## a free-standing (101) film of 8 cation layers cut from polar orthorhombic (Pca21) ZrO2, polar axis c, with 1 × (F⁻ added on the positive face and O replaced by F on the negative face) per 37 Å² cell
HSE06 on r2SCAN+rVV10 geometries results
remark: not checked against measurements
surface energy (mean of both faces, relative to the crystal and free HF and H2O at 0 K): 0.92 J/m2
energy relative to the bulk monoclinic (P21/c) phase and free HF and H2O at 0 K: 329.8 meV per cation
energy of the crystal that it was cut from relative to the bulk monoclinic (P21/c) phase: 62.7 meV per cation
energy change from the bare film (per pair of charges put on the faces, taking up HF and giving off H2O, negative if favorable): -3.957 eV
vacuum level at the polarization's positive face minus that at its negative face: -0.67 eV
change in ionisation energy from the bare film (from the bulk band edge, mean of both faces): 0.45 eV

## unsupported 8-cation-layer HfO2 (011) slab cleaved from the monoclinic P21/c phase, 1 H2O adsorbed on each surface per 37 Å² cell
one-shot HSE06 on r2SCAN+rVV10 orbitals and geometries results
remark: the same calculation in r2SCAN+rVV10 missed its lab check
surface energy (mean of both faces, relative to the crystal and free H2O at 0 K): 0.65 J/m2
energy change from the bare film (per H2O taken up, negative if favorable): -2.237 eV

## unsupported 6-cation-layer Hf0.5Zr0.5O2 (001) slab cleaved from the monoclinic P21/c phase, Hf and Zr alternating plane by plane, 2 surface O swapped one-for-one for NH on each side of a cell of area 27 Å²
HSE06 on r2SCAN+rVV10 geometries results
remark: not checked against measurements
surface energy (mean of both faces, relative to the crystal and free NH3 and H2O at 0 K): 2.69 J/m2
energy relative to the bulk monoclinic (P21/c) phase and free NH3 and H2O at 0 K: 745.0 meV per cation
energy of the crystal that it was cut from relative to the bulk monoclinic (P21/c) phase: 0.1 meV per cation
energy change from the bare film (per O replaced by NH, taking up NH3 and giving off H2O, negative if favorable): 0.955 eV